DFT results

[DFT-PBE] ordered Ba₀.₅Sr₀.₅Ti₀.₅Zr₀.₅O₃ (F-43m, no. 216), N dopant on an O site (NO), 16.7% N: cell spin magnetic moment = 1 μB, largest atomic spin magnetic moment = 0.263 μB